DFT results

DFT-PBEsol run on Y2InGaO6 [R3] finished: enthalpy of formation = -2.7 eV/atom
DFT-r2SCAN run on PbSbAsO₆ [P3̄1c, No. 163] (remark: doubtful: it includes the strain energy of another functional's geometry) finished: enthalpy of formation = -1.5 eV/atom
SevenNet-l3i5 (machine-learned potential) run on Ga₂CO [R3m, No. 160] finished: enthalpy of formation = -0.5 eV/atom
PBE+D3(BJ) run on 1T-PtSe2 [P-3m1], sheet, 1 layer finished: enthalpy of formation = -0.2 eV/atom
PBE+D3(BJ) run on Hf₂ZrS₄Se₂ [C2/m, No. 12] finished: enthalpy of formation = -1.6 eV/atom
r2SCAN+D3(BJ) run on Sb3GaSe4Te2 [Cm], sheet, 1 layer finished: enthalpy of formation = -0.2 eV/atom
PBE+D3(BJ) run on 3R-zirconium(II) chloride, atomically thin sheet, layer number N = 1 finished: enthalpy of formation = -1.8 eV/atom
DFT-PBE run on Zr3TiN2 [Amm2] finished: enthalpy of formation = -1.2 eV/atom
AM05 run on cadmium monoxide [Fm3̄m, No. 225] (remark: doubtful: it includes the strain energy of another functional's geometry) finished: enthalpy of formation = -1.0 eV/atom [measured: formation enthalpy = -258.4 kJ/mol (cubic, 298 K)]
PBE+D3(BJ) run on Bi2Br3I3 [Cm], sheet, 1 layer finished: enthalpy of formation = -0.8 eV/atom
DFT-PBE run on VCrBr₅Cl, atomically thin sheet (remark: doubtful: it includes the strain energy of another functional's geometry) finished: enthalpy of formation = -1.0 eV/atom
DFT-PBE run on auricupride (AuCu₃) (remark: doubtful: it includes the strain energy of another functional's geometry) finished: enthalpy of formation = 0.0 eV/atom [measured: formation enthalpy = -26.8 kJ/mol, or -0.0694 eV/atom (L12)]
DFT-PBEsol run on B2 nickel monoaluminide finished: enthalpy of formation = -0.7 eV/atom [measured: formation enthalpy = -118 kJ/mol (β′, 298 K)]
PET-MAD-S 1.6 (machine-learned potential) run on GaAlNP [R3m] finished: enthalpy of formation = -0.3 eV/atom
DFT-PBE run on SnGe₃Se₂Te₂ [Pm, No. 6] finished: enthalpy of formation = -0.2 eV/atom
DFT-PBE run on HfTi₃O₈ [C222, No. 21] (remark: doubtful: it includes the strain energy of another functional's geometry) finished: enthalpy of formation = -3.2 eV/atom
PET-OMat-S (machine-learned potential) run on cubic palladium diselenide finished: enthalpy of formation = -0.3 eV/atom
PBE+D3 run on CdZnNCl [R3m, No. 160] (remark: doubtful: it includes the strain energy of another functional's geometry) finished: enthalpy of formation = -0.3 eV/atom
DFT (LDA) run on Sc2Ge2S5 [P-3m1] finished: enthalpy of formation = -1.3 eV/atom
DFT (LDA) run on alpha-Ga2O3 [R-3c] (remark: doubtful: it includes the strain energy of another functional's geometry) finished: enthalpy of formation = -2.2 eV/atom [measured: Ga2O3 (monoclinic, C2/m): formation enthalpy = -1089.1 kJ/mol (298 K)]
SevenNet-l3i5+D3(BJ) (machine-learned potential) run on SnGeSi₂O₈ [Pm, No. 6] finished: enthalpy of formation = -2.1 eV/atom
PET-MAD-S 1.6 (machine-learned potential) run on Tl3AsSeS2 [Cm] finished: enthalpy of formation = -0.4 eV/atom
PBE+D3(BJ) run on ilmenite zinc tin trioxide finished: enthalpy of formation = -1.6 eV/atom
SevenNet-l3i5 (machine-learned potential) run on LiBiTi₂O₆ [R3, No. 146] finished: enthalpy of formation = -2.4 eV/atom
DFT-PBEsol run on NiFe [Pmma, No. 51] finished: enthalpy of formation = 0.0 eV/atom
DFT-PBEsol run on ZrNiGe2 [Pmn21] (remark: doubtful: it includes the strain energy of another functional's geometry) finished: enthalpy of formation = -0.5 eV/atom
SevenNet-0 (machine-learned potential) run on CdZn₃O₄ [Pm, No. 6] finished: enthalpy of formation = -1.3 eV/atom
DFT (LDA) run on VHfS₄ [P2/m, No. 10] (remark: doubtful) finished: enthalpy of formation = -1.3 eV/atom
rSCAN run on r-boron nitride [R3m, No. 160], atomically thin sheet, layer number N = 1 (remark: doubtful: it includes the strain energy of another functional's geometry) finished: enthalpy of formation = -1.4 eV/atom
DFT-PBEsol run on In₂Ga₄P₂SbAs₃ [P1, No. 1] finished: enthalpy of formation = -0.2 eV/atom
DFT-PBEsol run on zirconium titanate [Pc, No. 7] finished: enthalpy of formation = -3.3 eV/atom [measured: ZrTiO4 (Pbcn): formation enthalpy = -2024.1 kJ/mol (298 K)]
r2SCAN+D3(BJ)-ATM run on Hg₃S₂Se [Cm, No. 8] finished: enthalpy of formation = -0.3 eV/atom